First-principles data

crystal; symmetry; case; method; mean atomic volume [Å3/atom]
PbAl2HfO6; Imm2; -; DFT-LDA; 10.2
rhombohedral ordered LiTa0.5Nb0.5O3; R-3, no. 148; -0.75% uniaxial strain parallel to [1-100]; SevenNet-l3i5 (machine-learned potential); 11.0
orthorhombic ordered LiCl0.75Br0.25; Cmmm, no. 65; -3% uniaxial strain parallel to [100]; revPBE; 18.8
TaNbMo2P4; Imm2; +1.6% biaxial strain in the (100) plane; DFT (PBE); 15.5